Calculated properties

Calculations on NbRhCo2 in P4/mmm with r2SCAN (remark: without LO-TO splitting) yield a highest Γ-point phonon frequency of 255 cm⁻¹.